[ωB97X-D3(BJ)] gaseous MoO2Cl2(py)⁻, doublet, anion of: dichlorodioxo(pyridine)molybdenum: Hirshfeld charge on the Mo atom = 0.64 e, Hirshfeld charge on each O atom = -0.47 e, least positive Hirshfeld charge on one Cl atom = -0.41 e, most positive Hirshfeld charge on one Cl atom = -0.38 e, Hirshfeld charge on the pyridine ligand = 0.08 e, Hirshfeld spin population on the Mo atom = 0.74
[ωB97X-D3(BJ)] gaseous MoClI⁻, sextet, anion of: chloroiodomolybdenum: Hirshfeld charge on the Mo atom = 0.00 e, Hirshfeld charge on the Cl atom = -0.49 e, Hirshfeld charge on the I atom = -0.51 e, Hirshfeld spin population on the Mo atom = 4.68, Hirshfeld spin population on the Cl atom = 0.15, Hirshfeld spin population on the I atom = 0.18
[ωB97X-D3(BJ)] gaseous MoH(CO), name: carbonylhydridomolybdenum: Hirshfeld charge on the Mo atom = 0.26 e, Hirshfeld charge on the H atom = -0.24 e, Hirshfeld charge on the carbonyl ligand = -0.02 e, Hirshfeld spin population on the Mo atom = 4.55, Hirshfeld spin population on the H atom = 0.02, Hirshfeld spin population on the carbonyl ligand = 0.43
[ωB97X-D3(BJ)] gaseous MoO2(NH2)2⁻, doublet, anion of: diamidodioxomolybdenum: Hirshfeld charge on the Mo atom = 0.67 e, Hirshfeld charge on each O atom = -0.53 e, Hirshfeld charge on each amido ligand = -0.31 e, Hirshfeld spin population on the Mo atom = 0.81, Hirshfeld spin population on each O atom = 0.04, Hirshfeld spin population on each amido ligand = 0.06
[ωB97X-D3(BJ)] gaseous Mo(OH), name: hydroxomolybdenum: Hirshfeld charge on the Mo atom = 0.27 e, Hirshfeld charge on the hydroxo ligand = -0.27 e, Hirshfeld spin population on the Mo atom = 4.86, Hirshfeld spin population on the hydroxo ligand = 0.14
[ωB97X-D3(BJ)] gaseous MoOF, name: fluorooxomolybdenum: Hirshfeld charge on the Mo atom = 0.67 e, Hirshfeld charge on the O atom = -0.36 e, Hirshfeld charge on the F atom = -0.31 e, Hirshfeld spin population on the Mo atom = 2.95, Hirshfeld spin population on the O atom = 0.00, Hirshfeld spin population on the F atom = 0.05
[ωB97X-D3(BJ)] gaseous MoO(OH)2, name: dihydroxooxomolybdenum (remark: a ground state's spin is unsure): Hirshfeld charge on the Mo atom = 0.81 e, Hirshfeld charge on the lone O on the central Mo = -0.37 e, Hirshfeld charge on each hydroxo ligand = -0.22 e, Hirshfeld spin population on the Mo atom = 1.83, Hirshfeld spin population on the lone O on the central Mo = -0.02, Hirshfeld spin population on each hydroxo ligand = 0.09
[ωB97X-D3(BJ)] gaseous MoCl2(CO)2⁺, doublet, cation of: dicarbonyldichloromolybdenum: Hirshfeld charge on the Mo atom = 0.67 e, Hirshfeld charge on each Cl atom = -0.01 e, Hirshfeld charge on each carbonyl ligand = 0.18 e, Hirshfeld spin population on the Mo atom = 0.70, Hirshfeld spin population on each Cl atom = 0.11, Hirshfeld spin population on each carbonyl ligand = 0.04
[ωB97X-D3(BJ)] gaseous Mo(CO)3(PMe3), name: tricarbonyl(trimethylphosphine)molybdenum: Hirshfeld charge on the Mo atom = 0.30 e, least positive Hirshfeld charge on one carbonyl ligand = -0.20 e, most positive Hirshfeld charge on one carbonyl ligand = -0.14 e, Hirshfeld charge on the trimethylphosphine ligand = 0.22 e
[ωB97X-D3(BJ)] gaseous MoOS, name: oxosulfidomolybdenum: Hirshfeld charge on the Mo atom = 0.68 e, Hirshfeld charge on the O atom = -0.34 e, Hirshfeld charge on the S atom = -0.33 e, Hirshfeld spin population on the Mo atom = 1.88, Hirshfeld spin population on the O atom = 0.01, Hirshfeld spin population on the S atom = 0.12
[ωB97X-D3(BJ)] gaseous MoOCl(OtBu)⁻, doublet, anion of: (tert-butoxo)chlorooxomolybdenum: Hirshfeld charge on the Mo atom = 0.29 e, Hirshfeld charge on the lone O on the central Mo = -0.47 e, Hirshfeld charge on the Cl atom = -0.41 e, Hirshfeld charge on the tert-butoxo ligand = -0.41 e, Hirshfeld spin population on the Mo atom = 0.91, Hirshfeld spin population on the lone O on the central Mo = -0.03
[ωB97X-D3(BJ)] gaseous MoCl5(AsH3)⁺, triplet, in loosely held pieces, cation of: (arsine)pentachloromolybdenum: Hirshfeld charge on the Mo atom = 0.62 e, least positive Hirshfeld charge on one Cl atom = -0.16 e, most positive Hirshfeld charge on one Cl atom = 0.07 e, Hirshfeld spin population on the Mo atom = 1.54, lowest Hirshfeld spin population on one Cl atom = 0.00, highest Hirshfeld spin population on one Cl atom = 0.12
[ωB97X-D3(BJ)] gaseous MoCp2F2⁺, doublet, cation of: bis(cyclopentadienyl)difluoromolybdenum: Hirshfeld charge on the Mo atom = 0.75 e, least positive Hirshfeld charge on one cyclopentadienyl ligand = 0.38 e, most positive Hirshfeld charge on one cyclopentadienyl ligand = 0.39 e, Hirshfeld charge on each F atom = -0.26 e, Hirshfeld spin population on the Mo atom = 0.79, lowest Hirshfeld spin population on one cyclopentadienyl ligand = 0.02
[ωB97X-D3(BJ)] gaseous Mo(NtBu)Me2⁻, doublet, anion of: (tert-butylimido)dimethylmolybdenum (remark: a ground state's spin is unsure): Hirshfeld charge on the Mo atom = 0.24 e, Hirshfeld charge on the tert-butylimido ligand = -0.49 e, Hirshfeld charge on each methyl ligand = -0.37 e, Hirshfeld spin population on the Mo atom = 0.97, Hirshfeld spin population on the tert-butylimido ligand = -0.04, Hirshfeld spin population on each methyl ligand = 0.03
[ωB97X-D3(BJ)] gaseous MoCl(CO)⁻, quintet, anion of: carbonylchloromolybdenum: Hirshfeld charge on the Mo atom = 0.00 e, Hirshfeld charge on the Cl atom = -0.49 e, Hirshfeld charge on the carbonyl ligand = -0.51 e, Hirshfeld spin population on the Mo atom = 3.82, Hirshfeld spin population on the Cl atom = 0.09, Hirshfeld spin population on the carbonyl ligand = 0.09
[ωB97X-D3(BJ)] gaseous Mo(NtBu)2Br2, name: dibromobis(tert-butylimido)molybdenum: Hirshfeld charge on the Mo atom = 0.64 e, Hirshfeld charge on each tert-butylimido ligand = -0.10 e, Hirshfeld charge on each Br atom = -0.22 e
[ωB97X-D3(BJ)] gaseous MoCp(allyl)(CO)⁺, doublet, cation of: (allyl)(carbonyl)(cyclopentadienyl)molybdenum: Hirshfeld charge on the Mo atom = 0.54 e, Hirshfeld charge on the cyclopentadienyl ligand = 0.25 e, Hirshfeld charge on the allyl ligand = 0.13 e, Hirshfeld charge on the carbonyl ligand = 0.08 e, Hirshfeld spin population on the Mo atom = 0.88, Hirshfeld spin population on the cyclopentadienyl ligand = 0.07
[ωB97X-D3(BJ)] gaseous MoF4Cl⁺, singlet, cation of: chlorotetrafluoromolybdenum: Hirshfeld charge on the Mo atom = 1.22 e, Hirshfeld charge on each F atom = -0.10 e, Hirshfeld charge on the Cl atom = 0.19 e
[ωB97X-D3(BJ)] gaseous MoOCl3⁻, triplet, anion of: trichlorooxomolybdenum: Hirshfeld charge on the Mo atom = 0.53 e, Hirshfeld charge on the O atom = -0.41 e, Hirshfeld charge on each Cl atom = -0.38 e, Hirshfeld spin population on the Mo atom = 1.65, Hirshfeld spin population on the O atom = 0.01, Hirshfeld spin population on each Cl atom = 0.12
[ωB97X-D3(BJ)] gaseous MoH(CO)3⁺, singlet, cation of: tricarbonylhydridomolybdenum: Hirshfeld charge on the Mo atom = 0.76 e, Hirshfeld charge on the H atom = 0.02 e, Hirshfeld charge on each carbonyl ligand = 0.07 e
[ωB97X-D3(BJ)] gaseous MoCp(NH2)2⁻, triplet, anion of: diamido(cyclopentadienyl)molybdenum (remark: a ground state's spin is unsure): Hirshfeld charge on the Mo atom = 0.27 e, Hirshfeld charge on the cyclopentadienyl ligand = -0.56 e, Hirshfeld charge on each amido ligand = -0.36 e, Hirshfeld spin population on the Mo atom = 1.56, Hirshfeld spin population on the cyclopentadienyl ligand = 0.21, Hirshfeld spin population on each amido ligand = 0.11
[ωB97X-D3(BJ)] gaseous MoFCl5⁻, doublet, anion of: pentachlorofluoromolybdenum: Hirshfeld charge on the Mo atom = 0.66 e, Hirshfeld charge on the F atom = -0.23 e, least positive Hirshfeld charge on one Cl atom = -0.30 e, most positive Hirshfeld charge on one Cl atom = -0.24 e, Hirshfeld spin population on the Mo atom = 0.79, Hirshfeld spin population on the F atom = -0.01
[ωB97X-D3(BJ)] gaseous Mo(dmae)2⁺, quartet, cation of: bis(2-dimethylaminoethoxo)molybdenum: Hirshfeld charge on the Mo atom = 0.67 e, Hirshfeld charge on each 2-dimethylaminoethoxo ligand = 0.17 e, Hirshfeld spin population on the Mo atom = 2.62, Hirshfeld spin population on each 2-dimethylaminoethoxo ligand = 0.19
[ωB97X-D3(BJ)] gaseous MoO2Cl⁺, singlet, cation of: chlorodioxomolybdenum: Hirshfeld charge on the Mo atom = 1.30 e, Hirshfeld charge on each O atom = -0.17 e, Hirshfeld charge on the Cl atom = 0.03 e
[ωB97X-D3(BJ)] gaseous Mo(CO)5, name: pentacarbonylmolybdenum: Hirshfeld charge on the Mo atom = 0.30 e, least positive Hirshfeld charge on one carbonyl ligand = -0.12 e, most positive Hirshfeld charge on one carbonyl ligand = -0.04 e
[ωB97X-D3(BJ)] gaseous MoCpMe2⁻, triplet, anion of: (cyclopentadienyl)dimethylmolybdenum (remark: a ground state's spin is unsure): Hirshfeld charge on the Mo atom = 0.31 e, Hirshfeld charge on the cyclopentadienyl ligand = -0.51 e, least positive Hirshfeld charge on one methyl ligand = -0.41 e, most positive Hirshfeld charge on one methyl ligand = -0.40 e, Hirshfeld spin population on the Mo atom = 1.65, Hirshfeld spin population on the cyclopentadienyl ligand = 0.21
[ωB97X-D3(BJ)] gaseous MoO2Cl2(NMe3)⁺, doublet, in loosely held pieces, cation of: dichlorodioxo(trimethylamine)molybdenum: Hirshfeld charge on the Mo atom = 0.89 e, least positive Hirshfeld charge on one O atom = -0.33 e, most positive Hirshfeld charge on one O atom = -0.30 e, Hirshfeld charge on each Cl atom = -0.09 e, Hirshfeld spin population on the Mo atom = 0.00, lowest Hirshfeld spin population on one O atom = 0.00
[ωB97X-D3(BJ)] gaseous MoCpMe(CO)⁺, doublet, cation of: carbonyl(cyclopentadienyl)(methyl)molybdenum: Hirshfeld charge on the Mo atom = 0.59 e, Hirshfeld charge on the cyclopentadienyl ligand = 0.27 e, Hirshfeld charge on the methyl ligand = 0.07 e, Hirshfeld charge on the carbonyl ligand = 0.06 e, Hirshfeld spin population on the Mo atom = 0.88, Hirshfeld spin population on the cyclopentadienyl ligand = 0.09
[ωB97X-D3(BJ)] gaseous MoOCl4⁺, doublet, cation of: tetrachlorooxomolybdenum: Hirshfeld charge on the Mo atom = 0.87 e, Hirshfeld charge on the O atom = -0.14 e, least positive Hirshfeld charge on one Cl atom = 0.04 e, most positive Hirshfeld charge on one Cl atom = 0.10 e, Hirshfeld spin population on the Mo atom = 0.01, Hirshfeld spin population on the O atom = 0.00
[ωB97X-D3(BJ)] gaseous MoCp(CO)2(NO), name: dicarbonyl(cyclopentadienyl)(nitrosyl)molybdenum: Hirshfeld charge on the Mo atom = 0.36 e, Hirshfeld charge on the cyclopentadienyl ligand = -0.02 e, Hirshfeld charge on each carbonyl ligand = -0.07 e, Hirshfeld charge on the nitrosyl ligand = -0.19 e
[ωB97X-D3(BJ)] gaseous MoCl5(NH2)⁺, doublet, rearranged, cation of: amidopentachloromolybdenum: Hirshfeld charge on the Mo atom = 0.73 e, least positive Hirshfeld charge on one Cl atom = -0.04 e, most positive Hirshfeld charge on one Cl atom = 0.13 e, Hirshfeld spin population on the Mo atom = 0.84, lowest Hirshfeld spin population on one Cl atom = 0.00, highest Hirshfeld spin population on one Cl atom = 0.08
[ωB97X-D3(BJ)] gaseous MoF4(OH), name: tetrafluoro(hydroxo)molybdenum: Hirshfeld charge on the Mo atom = 1.04 e, least positive Hirshfeld charge on one F atom = -0.29 e, most positive Hirshfeld charge on one F atom = -0.20 e, Hirshfeld charge on the hydroxo ligand = -0.10 e, Hirshfeld spin population on the Mo atom = 0.80, lowest Hirshfeld spin population on one F atom = 0.01